First-principles data

compound; symmetry; functional; density of states within about 0.2 eV of the Fermi energy [states/eV per atom]
Ti3MoAl4; C2/m; HSE; 0.512